DFT results

LDA on r2SCAN+rVV10 geometries predicts that a shorted metal-ferroelectric-metal structure of Pca2_1 Hf0.5Zr0.5O2(001) with O-terminated RuO2(100) as top and bottom electrodes (8 cation planes thick, ordered alloy, rutile RuO2 strained to fit the film, abrupt single-domain model, polarization counted from cubic fluorite, with 1/2 N added for each outermost cation at its top interface, polarized away from the top interface) (remark: not checked against measurements; an energy is sensitive to spin; the reference film became distorted at an interface; includes any change in the interface's reconstruction) has an excess-N formation energy E_f relative to the stoichiometric interface (μ_N from N2 at 0 K, uncorrected) of 1.87 eV per N added.

RPBE on r2SCAN+rVV10 geometries predicts that a shorted metal-ferroelectric-metal structure of Pca2_1 HfO2(001) with W(110) as top and bottom electrodes (8 cation planes thick, bcc W strained to fit the film, abrupt single-domain model, polarization counted from cubic fluorite, with 1/2 N added for each outermost cation at its top interface, polarized toward the top interface) (remark: not checked against measurements; includes any change in the interface's reconstruction) has an excess-N formation energy E_f relative to the stoichiometric interface (μ_N from N2 at 0 K, uncorrected) of -1.40 eV per N added.